With ωB97M-V without VV10//ωB97X-D3(BJ), we obtain for gaseous MnO3Cl (name: chlorotrioxomanganese) a dipole moment of 0.07 D.

Calculations on a (110)-oriented SrTiO$_3$/LaScO$_3$ perovskite superlattice (1 and 1 cation planes in turn, stress-free, space group P21, pseudocubic axes a ≤ b, single domain at 0 K and fixed strain) with PBEsol (remark: the same calculation in r2SCAN+rVV10 missed its lab check; the cell is polar, so this may be a frozen ferroelectric's response; omits the quantum motion that keeps real SrTiO3 non-polar) yield an average static permittivity ⟨ε$_s$⟩ of 44.4, a static dielectric constant perpendicular to the layers of 56.2, a static dielectric constant ε$_0$ in the a direction of 44.4, a static dielectric constant along b of 45.3 and a zero-frequency relative permittivity for E ∥ c of 43.4.

Calculations on an unsupported 6-cation-layer (100) slab cleaved from ferroelectric o-Hf$_{0.5}$Zr$_{0.5}$O$_2$ (Pca21) (polar axis c, Hf and Zr in alternate planes, with 3 H2O taken up on each face per 26 Å² cell) with r2SCAN on r2SCAN+rVV10 geometries (remark: not checked against measurements) yield an excess energy over the bulk monoclinic (P21/c) polymorph and free H$_2$O molecules at 0 K of -79.8 meV per cation and an E$_{rel}$ of the parent crystal (reference: bulk monoclinic P21/c) of 54.6 meV per cation.

Calculations on Ge (Fd-3m) with Sb on 3.12% of the Ge sites (1.4×10²¹ cm⁻³) (periodic array of neutral dopants, at the undoped r2SCAN lattice, no spin-orbit coupling, conduction band edge taken at L) with TASK on r2SCAN geometries (remark: not checked against measurements; the sampled k-points may miss some valleys) yield an E$_F$ − E$_C$ of 0.533 eV.